Simulation summary

With r2SCAN meta-GGA, we obtain for TaTi2C2N in P-3m1 an E_f of -1.28 eV atom⁻¹.